Simulation summary

Task: estimate the r²SCAN+rVV10 result for BaPtSb (space group I41md).
Answer: field gradient Vzz (Ba) -1.87 ×10²¹ V/m², field gradient's asymmetry (Ba) 0.74, quadrupole coupling size (Ba) 10.7 MHz, highest NQR line (Ba) 5.80 MHz, field gradient Vzz (Sb) -10.6 ×10²¹ V/m² and field gradient's asymmetry (Sb) 0.29

Q: What does r²SCAN+U give for LiTlUBr6 (space group P-31c)?
A: The formation energy is -1.5 eV/atom.